Computed values

Crystal & Symmetry & System & Theory & Remark & Result \\
\hline
TiN & Fm-3m & Mo migration by the interstitial mechanism & RPBE on r2SCAN geometries & not checked against measurements & barrier to long-range 3D migration 1.16 eV; formation energy of the highest transition state for Mo migration, referenced to bulk Mo 11.08 eV \\
reaction CN* → C* + N* on Si-terminated CoSi2(111) precovered with 16.1 Si per nm² & - & 1.12 nm² surface supercell & r2SCAN+rVV10//rev-vdW-DF2 & the same calculation in rev-vdW-DF2 missed its lab check on clean surfaces' barriers; the surface itself rearranges; the saddle has no imaginary mode on a rigid slab; the products may have a lower form, or attract & reverse barrier height, Eb,rev, from products at infinite separation on the surface 0.60 eV \\
clean Si(111)-2×2 with adatoms & - & reaction SiH2Cl2(g) → SiH2Cl* + Cl* (dissociative adsorption; SiH2Cl goes to the Si rest atom and Cl to the Si adatom) at an adatom and the nearest rest atom (bare Si and bare Si), 1.54 nm² cell & transition-state theory on HSE06-D3(BJ)//r2SCAN+rVV10 & r2SCAN+rVV10 missed its lab check on barriers & log10 of the surface reaction rate constant in s⁻¹, starting from the adsorbed state, at 800 °C 10.4; log10 of the surface reaction rate constant in s⁻¹, starting from the adsorbed state, at 1000 °C 10.6 \\
H interstitial in amorphous Ga-Zn-O (Ga:Zn = 1:5) & - & Δμ = 0 relative to ½H2, EF = CBM, sample 6 with 150 atoms & DD-PBE0 & a learned potential made the glass; not checked against measurements & minimum E_form over sites (q = -1, non-hydride structures omitted at q = -1) 0.22 eV \\
amorphous In-Ga-Zn oxide (In:Ga:Zn = 3:1:2) & - & Zn atom (bonded to 4 O at 1.93 to 2.00 Å), defect-free, quenched sample 5 & r²SCAN & such values missed their lab check; a learned potential made the glass & C_Q(⁶⁷Zn) 15.9 MHz; EFG asymmetry parameter η 0.72 \\
gas-phase reaction GeCl3(NHMe) → GeHCl3 + HN=CH2 & - & - & transition-state theory on CCSD(T)//PBE0-D3(BJ) & not checked against measurements & log10 k_uni (s⁻¹) in the high-pressure limit at 200 °C -23.5; log10 k_uni (s⁻¹) in the high-pressure limit at 300 °C -17.1; log10 k_uni (s⁻¹) in the high-pressure limit at 400 °C -12.7 \\
amorphous Si2N2O with 1.7 NH2, 3.4 OH and 3.4 NH per nm² & - & F atom (in C5HF6O2, which has no bond to the surface; bonded to C; one of 6 alike) of reacted hexafluoroacetylacetone (enol) (split into C5HF6O2 (with no bond to the surface) and H (on N)), surface coverage 0.85 nm⁻² & HSE06 ΔSCF on r2SCAN+rVV10 geometries & not checked against measurements; one small patch, and a learned potential made the glass; the surface is metastable, as it has a lower form; other products may be lower & F 1s core-electron binding energy (CEBE) shift referenced to an isolated Hhfac molecule (F attached to C, 1.34 Å from the adjacent heavy atom) -2.11 eV \\
NiSi & Pnma & free-standing 1.17 nm thick (010) film, 7 atomic layers, with 3.5 F atoms/nm² adsorbed in an ordered layer on the top face & RPBE on rescaled r2SCAN geometries & this method missed its lab check on elements' work functions & (Φ_top + Φ_bottom)/2 4.90 eV \\
polar orthorhombic (Pca21) HfO2 & - & (011) film at +3% biaxial strain & r2SCAN+rVV10 & - & mass density 10.171 g/cm3; effective polar vibrational mode frequency 274 cm^-1 \\
rutile magnesium fluoride & No. 136 & arsenic in an interstitial position & r²SCAN & - & net atomic charge of As from Bader analysis, defect charge state +5 3.28 e; net atomic charge of As from Bader analysis, defect charge state +3 2.10 e; net atomic charge of As from Bader analysis, defect charge state +2 1.43 e; net atomic charge of As from Bader analysis, defect charge state +1 0.71 e; net atomic charge of As from Bader analysis, defect charge state 0 0.00 e; net atomic charge of As from Bader analysis, defect charge state -1 -0.74 e \\
4H-silicon carbide & - & oxygen in an interstitial position adjacent to an arsenic-on-silicon substitution, ground-state structure at each charge state q & HSE06 & not checked against measurements & ΔE^f (q = -1, EF = Ev, hydrostatic, ΔV/V0 = -1.5%) 253 meV; ΔE^f (q = -1, EF = Ev, hydrostatic, ΔV/V0 = +1.5%) -246 meV; formation energy at -2% (001) biaxial strain relative to the unstrained crystal, charge state -1, Fermi level at the valence band maximum 462 meV; formation energy at +2% (001) biaxial strain relative to the unstrained crystal, charge state -1, Fermi level at the valence band maximum -657 meV; formation energy at -1% strain under [100] uniaxial stress relative to the unstrained crystal, charge state -1, energetically most favourable orientation, Fermi level at the valence band maximum 32 meV; formation energy at +1% strain under [100] uniaxial stress relative to the unstrained crystal, charge state -1, energetically most favourable orientation, Fermi level at the valence band maximum -150 meV \\
amorphous Ta2O5 with 4.7 OH per nm² & - & reaction Hf(NMe2)4 → HfC8H24N4(H2)* (in which the surface's O-H bond parts, with what it took from the surface in brackets; Hf(NMe2)4 = tetrakis(dimethylamido)hafnium) at a full inhibitor layer of trimethoxy(propyl)silane (bound by Si(nPr)(OMe)3 + H* → SiC5H13O2* + CH4O; 1.6 per nm²), 1.27 nm² cell, gas at 10 Pa & transition-state theory on optB88-vdW//r2SCAN+rVV10 & not checked against measurements; from a constrained structure, not a true saddle; one patch of a glass that a learned potential made; the product can fall back, so it assumes a further step that takes 1 s; the slab has a lower form; the top may be a constrained point on the way into the layer; with estimated vibrations & log10 of the net rate per site in s⁻¹ at 150 °C, ignoring competing reactions -8.7; log10 of the net rate per site in s⁻¹ at 250 °C, ignoring competing reactions -10.8; log10 of the net rate per site in s⁻¹ at 350 °C, ignoring competing reactions -12.2 \\
(22-43) twin grain boundary in WC-structure MoP & - & - & RPBE & not checked against measurements & separation energy 2.26 J/m^2 \\
gaseous Ta(OEt)2 & - & name: diethoxotantalum & B2GP-PLYP-D3(BJ)//ωB97X-D3(BJ) & a ground state's spin is unsure & quartet–doublet electronic energy gap (EQ − ED) 0.26 eV \\
clean (110) facet of Mo & - & reaction HfCl4 → HfCl3* + Cl*, lateral cell area 1.12 nm², under 10 Pa of gas & transition-state theory on r2SCAN+rVV10 & this method missed its lab check on sticking probabilities; an unconfirmed saddle; with estimated vibrations & Arrhenius activation energy of the reaction from the adsorbed state at 250 °C 0.09 eV; log10 of the attempt frequency for reaction from the adsorbed state in s⁻¹ at 250 °C 13.1; log10 of the rate constant from the adsorbed state in s⁻¹ at 250 °C 12.2; log₁₀ of the forward reaction rate per surface site (s⁻¹) at 250 °C, back reaction ignored 4.1 \\
amorphous InGaZnO4 & - & O atom (bonded to 2 In, 1 Ga and 1 Zn; 3.43 Å from the defect) at an O vacancy (charge +2; the missing O was bonded to 2 In and 1 Zn; nearest metals Zn at 2.0 Å, In at 2.1 Å, In at 2.3 Å, Zn at 2.7 Å and Zn at 3.1 Å) & HSE06 on r2SCAN geometries & such values missed their lab check; a learned potential made the glass & NQCC C_Q for ¹⁷O -3.55 MHz \\